DFT results

InAl4As3P2 in Imm2
functional: TASK
CBM effective mass: 0.39 m₀

ordered GaAs0.8Sb0.2 in R3m
functional: HSE06 hybrid DFT
CBM effective mass: 0.05 m₀

CsLaTe2 in P63/mmc
functional: DFT (PBEsol)
CBM effective mass: 0.53 m₀

ordered BaMg2Se2.5S0.5 in C2
functional: r2SCAN meta-GGA
CBM effective mass: 0.43 m₀

CaGa2P2O7 in R32
functional: r2SCAN+rVV10
remark: doubtful
CBM effective mass: 1.11 m₀

BeHgS2 in Pmc21
functional: DFT (PBEsol)
CBM effective mass: 0.18 m₀

CsKAgSb in Ama2
functional: DFT (PBEsol)
CBM effective mass: 0.63 m₀

ordered CdSnS1.5Se0.5 in Cm
functional: HSE06 hybrid DFT
CBM effective mass: 0.44 m₀

CsK2Ac3Te6 in C2/m
functional: r2SCAN meta-GGA
remark: doubtful
CBM effective mass: 0.51 m₀

AgCuZnSiTe4 in I-4
functional: r2SCAN meta-GGA
remark: doubtful
CBM effective mass: 0.27 m₀

Sc4FeRu3In4 in Imm2
functional: r2SCAN meta-GGA
remark: doubtful: the gap is so narrow that the bands may be inverted
CBM effective mass: 4.80 m₀

copper(I) tetrabromoaluminate in I-4
functional: HSE06 hybrid DFT
CBM effective mass: 0.38 m₀

KHBr2 in C2/c
functional: r2SCAN meta-GGA
CBM effective mass: 0.41 m₀

ordered Ba0.2Ca0.8Te in C2/m
functional: DFT (PBEsol)
remark: doubtful
CBM effective mass: 0.35 m₀

In2SrF4 in I4/mmm
functional: rVV10
CBM effective mass: 0.47 m₀

RbNa2H3 in Immm
functional: rSCAN
CBM effective mass: 0.67 m₀